| Compound | Case | Method | Remark | Isotropic ¹¹⁵In hyperfine coupling [MHz] | Principal ¹¹⁵In hyperfine value (smallest in size) [MHz] | Principal ¹¹⁵In hyperfine value (middle in size) [MHz] | Principal ¹¹⁵In hyperfine value (largest in size) [MHz] |
|---|---|---|---|---|---|---|---|
| a-InGaZnO₄ (cooling rate 270 K/ps) | In atom (neighbours O at 2.06, 2.07, 2.09, 2.18 and 2.46 Å; nearest metal In at 3.15 Å; 2.09 Å from the defect) at an O vacancy (charge +1; the missing O was bonded to 2 In and 1 Ga; nearest metals In at 2.0 Å, In at 2.1 Å, Ga at 2.3 Å, Ga at 3.5 Å and In at 3.8 Å) | DFT (r2SCAN) | not checked against measurements; a learned potential made the glass; this method's Ga and In couplings were 30 to 70% too small in two measured radicals; the isotropic part lacks core polarization; this form is never the stable one in HSE06 | 241 | 231 | 232 | 260 |